Simulation summary

- CdTaNbO6 [Cm, #8]: DFT-LDA (remark: doubtful: it includes the strain energy of another functional's geometry) energy relative to the composition-weighted average of CdTa2O6 and CdNb2O6 in their C2/m forms -0.338 meV/atom